Computed values

According to harmonic transition-state theory on RPBE//rev-vdW-DF2, the reaction SiF* + H* → HF* + Si* on W(110) (remark: a lower path, on which other bonds change too, may exist) has a 200 °C forward rate constant per site at unit coverages, log10(k/s⁻¹) of -13.7, a 300 °C forward rate constant per site at unit coverages, log10(k/s⁻¹) of -8.9, a 400 °C forward rate constant per site at unit coverages, log10(k/s⁻¹) of -5.5 and a common logarithm of the rate constant of the back reaction in s⁻¹ per site, at 300 °C and unit coverages of 7.5.
According to transition-state theory on ωB97M-V//r2SCAN+rVV10 with a CCSD(T) cluster correction, the reaction PH3(g) + H* → PH2* + H2(g) (exchange with a surface group; the two bonds swap partners) at a surface Ge atom next to Ge on H-covered Si(001)-2×1 (2.36 nm² cell) (remark: not checked against measurements) has a log₁₀ of the rate of crossing the barrier from the gas, per free site, in s⁻¹, at p = 1 Torr and T = 400 °C of -14.0, a log₁₀ of the rate of crossing the barrier from the gas, per free site, in s⁻¹, at p = 1 Torr and T = 600 °C of -10.0, a log₁₀ of the rate of crossing the barrier from the gas, per free site, in s⁻¹, at p = 1 Torr and T = 800 °C of -7.5, a log₁₀ of the rate of crossing the barrier from the gas, per free site, in s⁻¹, at p = 1 Torr and T = 1000 °C of -5.7, a log10 k (s⁻¹) for barrier crossing from the adsorbed state, 400 °C of -6.4 and a log10 k (s⁻¹) for barrier crossing from the adsorbed state, 600 °C of -2.2.
According to scalar-relativistic ωB97M-V, a free pair of neutral krypton and cesium atoms (lowest-lying state found, classical elastic scattering, repulsive part of the interaction, vs. relative kinetic energy) (remark: not checked against measurements) has a momentum-transport cross section for collisions at 100 eV of 6.13 Å², a momentum-transport cross section for collisions at 300 eV of 3.58 Å², a momentum-transport cross section for collisions at 1000 eV of 1.88 Å² and a momentum-transport cross section for collisions at 3000 eV of 0.979 Å².
According to transition-state theory with Eckart tunneling on r2SCAN-D4//ωB97X-D3(BJ), the gas-phase reaction MoO2Br2 + Si(OCH3)(OSiH3)3 → MoO2(CH3O)Br + SiBr(OSiH3)3 (second reactant: a molecular model of a methoxy group; surface modeled: silica) (remark: not checked against measurements; part of the path wasn't followed, so the barrier may be higher) has a log10 k_HPL at 100 °C (k in cm³/molecule/s) of -28.5, a log10 k_HPL at 200 °C (k in cm³/molecule/s) of -26.2, a log10 k_HPL at 300 °C (k in cm³/molecule/s) of -24.6 and a log10 k_HPL at 400 °C (k in cm³/molecule/s) of -23.4.